First-principles data

bare InP (110) substrate, C atom (in CH3O; bonded to 3 H and O) of the adsorbed product of the step MeOH → OMe* + H* (MeOH dissociates at a bond to H), θ = 0.68 nm⁻² / r²SCAN on r²SCAN+rVV10 geometries (remark: the product may have lower forms) / ground-state QTAIM charge of C 0.51 e / Bader atomic charge q(C) in the core-hole final state, hole charge counted -0.54 e / increase in the adsorbate's Bader electron population with the core hole (an overestimate of the charge transfer) 0.20
bare monoclinic ZrO2(-111), C atom (bonded to 3 H and C) of intact adsorbed EtCOOH, coverage 0.75 per nm² / r²SCAN on r²SCAN+rVV10 geometries (remark: at best metastable, as a reacted form is lower; a bond of the surface opens) / ground-state QTAIM charge of C 0.04 e / Bader atomic charge q(C) in the core-hole final state, hole charge counted -1.12 e / increase in the adsorbate's Bader electron population with the core hole (an overestimate of the charge transfer) 0.14